When an isolated Cl adatom on Al(100) is calculated with transition-state theory on PBEsol with r2SCAN+rVV10's prefactor (remark: the same calculation in r2SCAN+rVV10 missed its lab check on barriers; only a scale, as the barrier is under 3 kT), the adatom hop rate per path along the easy diffusion direction at 100 °C is 1.6e+11 s⁻¹, the adatom hop rate per path along the easy diffusion direction at 250 °C is 3.6e+11 s⁻¹ and the adatom hop rate per path along the easy diffusion direction at 400 °C is 5.7e+11 s⁻¹. We ran transition-state theory on PBEsol with r2SCAN+rVV10's prefactor on a lone Si adatom on an octahedrally coordinated (1T) ZrS₂ monolayer (remark: the same calculation in r2SCAN+rVV10 missed its lab check on barriers) and found that its adatom hop rate per path along the easy diffusion direction at 25 °C is 350 s⁻¹, its adatom hop rate per path along the easy diffusion direction at 100 °C is 39000 s⁻¹, its adatom hop rate per path along the easy diffusion direction at 250 °C is 8.3e+06 s⁻¹ and its adatom hop rate per path along the easy diffusion direction at 400 °C is 1.6e+08 s⁻¹. When one adsorbed germanium atom on a dimerized Si(100)-(2×1) surface whose dimer atoms each carry a single hydrogen atom is calculated with transition-state theory on HSE06//r2SCAN+rVV10 (remark: the same calculation in r2SCAN+rVV10 missed its lab check on barriers; the prefactor is assumed, and may be tenfold off), the adatom hop rate per path along the easy diffusion direction at 25 °C is 4.4e-08 s⁻¹, the adatom hop rate per path along the easy diffusion direction at 100 °C is 0.00062 s⁻¹, the adatom hop rate per path along the easy diffusion direction at 250 °C is 36 s⁻¹ and the adatom hop rate per path along the easy diffusion direction at 400 °C is 17000 s⁻¹. We ran transition-state theory on RPBE with PBEsol's prefactor on a single Ga adatom on Pd(111) (remark: the same calculation in r2SCAN+rVV10 missed its lab check on barriers; the slab's magnetism may be an artefact) and found that its adatom hop rate per path along the easy diffusion direction at 25 °C is 8.7e+09 s⁻¹, its adatom hop rate per path along the easy diffusion direction at 100 °C is 2.7e+10 s⁻¹ and its adatom hop rate per path along the easy diffusion direction at 250 °C is 9.8e+10 s⁻¹.